crystal	symmetry	case	theory	remark	log10 of the equilibrium pairing constant (the pairs' concentration over the product of the lone atoms', all per host atom, in dilute solution at 100 °C)	log10 of the equilibrium pairing constant (the pairs' concentration over the product of the lone atoms', all per host atom, in dilute solution at 400 °C)
Ir	Fm-3m, cubic	Ti_Ir-H_i pair, supercell size: 108 sites	PBEsol on rescaled r2SCAN geometries	not checked against measurements; only an order of magnitude, with no vibrational entropy	3.0	2.2